PBEsol + Landauer transport gives the S-doped Σ5 (310)[001] symmetric tilt grain boundary in bcc W (interstitial, 6.3 solute atoms per nm²) (remark: the same calculation in r2SCAN missed its lab check on pure metals' clean boundaries; the solute changed the boundary's structure; may not be converged) a specific resistance added to the clean boundary's of 1.05 fΩ m², a specific resistance of 2.08 fΩ m², a mean electron reflection probability of 66.4 % and a Landauer conductance per area of 0.3194 ×10¹⁵ S/m².
r2SCAN + Landauer transport predicts that W at the (221)[1-10] Σ9 STGB of fcc Rh (substituting for Rh, 2.31 solute atoms per nm²) (remark: this method missed its lab check on pure metals' clean boundaries; may not be converged) has a specific resistance added to the clean boundary's of 0.106 fΩ m², a specific resistance of 0.510 fΩ m², a mean electron reflection probability of 53.5 % and a Landauer conductance per area of 1.049 ×10¹⁵ S/m².